Computed values

amorphous silicon boron aluminum oxynitride (Si0.57B0.31Al0.12O1.411N0.249) by r2SCAN+rVV10 (remark: a learned potential made the glass) → electronic dielectric constant 2.45, static dielectric constant 4.70
amorphous Hf76Al16Ti8 oxide by r2SCAN+rVV10 (remark: a learned potential made the glass) → Cahill-Pohl minimum thermal conductivity at 300 K 0.94 W/(m K), Cahill-Pohl minimum thermal conductivity at high temperature 1.0 W/(m K), longitudinal speed of sound 4.86 km/s, transverse speed of sound 2.49 km/s
amorphous O-Zr (33.3 at.% Zr, balance O), sulfur replacing zirconium, mean over sites by hybrid DFT (HSE06) (remark: this method missed its lab check; a learned potential made the glass) → vertical level above valence band (charge +1 to 0) 3.22 eV, vertical level below conduction band (charge +1 to 0) 1.99 eV, vertical level above valence band (charge -1 to 0) 1.02 eV, vertical level below conduction band (charge -1 to 0) 4.19 eV
amorphous Se0.48Te0.27As0.14Ge0.11 by r2SCAN+rVV10 (remark: a learned potential made the glass; this method failed its lab check; its conductivities tend to be low) → Allen-Feldman thermal conductivity (100 K) 0.117 W/(m K), Allen-Feldman thermal conductivity (150 K) 0.121 W/(m K), Allen-Feldman thermal conductivity (200 K) 0.123 W/(m K), Allen-Feldman thermal conductivity (250 K) 0.124 W/(m K), Allen-Feldman thermal conductivity (400 K) 0.125 W/(m K), Allen-Feldman thermal conductivity (500 K) 0.125 W/(m K)